Simulation summary

rev-vdW-DF2 run on CH3CH2I adsorbate on Ir(111) precovered with acetylacetonate (acac) at an areal density of 3.1 nm⁻², 1.61 nm² cell, acac: acetylacetonate (remark: this method missed its lab check on clean surfaces; the layer has a lower arrangement that the search missed; the search may have missed a lower arrangement of the layer) finished: adsorption energy (negative if bound) = -0.38 eV
r²SCAN ΔSCF on r²SCAN+rVV10 geometries run on amorphous InGaZnO4 with 6.9 OH per nm², surface O atom (bonded to Ga and Zn, and to Ta of the adsorbate; 0.9 Å below the adsorbate-free surface's top heavy atom) beside the adsorbed product of the step O-Ta(NtBu)(NEt2)2* + H2O → O-Ta(NtBu)(NEt2)(OH)* + HNEt2 (earlier: Ta(NtBu)(NEt2)3 binds at O-H and loses NEt2 as HNEt2), coverage 0.86 per nm² (remark: its lab check passed, but had no case like this; one small patch, and a learned potential made the glass; the surface is metastable, as it has a lower form; the product may have lower forms) finished: core-level O 1s binding energy (from the vacuum level of the adsorbate-free surface, calibrated to one measured line) = 534.73 eV, core-level O 1s binding-energy shift (relative to the substrate's own line) = 0.18 eV, initial-state part of the O 1s shift (relative to the substrate's own line) = -0.23 eV, final-state (screening) part of the O 1s shift (relative to the substrate's own line) = 0.41 eV